{"formula": "V2TaMoP4", "sg": "P-6m2", "xc": "PBE", "average volume per atom [Å3/atom]": 14.3}
{"formula": "C2 Si1 Ti1", "sg": "P63mc", "case": "under uniaxial strain of +1.5% in the [0001] direction", "xc": "LDA", "theoretical Eg (direct) [eV]": 1.115}